HfZrO4 (Pc), C on O's site next to interstitial H, on the O site with 2 Hf + 2 Zr neighbours at a mean 2.19 Å, net spin 1 μB at charge 0 and 0 μB at charge -1, in a metastable form at charge 0 | HSE06 hybrid DFT (remark: one charge is never the lowest (negative U)) | mass-weighted displacement ΔQ between the charge states (0/-1) 2.72 amu^½ Å | largest displacement of an atom between the charge states (0/-1) 0.21 Å